DFT results

At the r2SCAN+rVV10 level, the orthorhombic AgHIF (1 1 0) surface in Cmc2₁ shows a surface formation energy of 0.23 J/m2.

At the r2SCAN+U level, the (110) surface of Hf2TiO6 in C2/c shows a surface formation energy of 1.28 J/m2.

At the r2SCAN+rVV10 level, a (0001)-oriented surface of rhombohedral zinc tin diphosphide (ZnSnP₂) in R-3m shows a surface formation energy of 0.16 J/m2.

At the r2SCAN+rVV10 level, the (111) surface of LaAsTe in Pnma shows a surface formation energy of 0.81 J/m2.

According to r²SCAN, the triclinic Ag₁₅CuCd₈Ge₈Se₃₂ (0 1 -1) surface in P1 has a surface formation energy of 0.33 J/m2.

According to r2SCAN+rVV10, the cubic Na₃Ba₂Th₃F₁₈ (1 0 0) surface in Im-3m (remark: may be polar) has a surface formation energy of 0.75 J/m2.

At the r2SCAN+rVV10 level, the cubic Ca₃Pd₁₂Ag (1 1 1) surface in Im-3m shows a surface formation energy of 1.41 J/m2.

At the GGA-PBEsol level, a (2 0 1)-oriented surface of orthorhombic HgRhSiO₄(OH) in Pnma (remark: perhaps lowered by a distortion) shows a surface formation energy of 0.97 J/m2.

According to r²SCAN, the (010) surface of LaB3O6 in C2/c has a surface formation energy of 0.62 J/m2.

At the r²SCAN level, the rhombohedral CuBe₃AlO₅ (11-20) surface in R3m shows a surface formation energy of 1.47 J/m2.

At the r²SCAN level, the (001) surface of Sr5Cu12HgSi6Se24 in C2 shows a surface formation energy of 0.24 J/m2.

At the r²SCAN level, the monoclinic Co₇Ge₂ (1 0 -1) surface in P2₁/m shows a surface formation energy of 1.57 J/m2.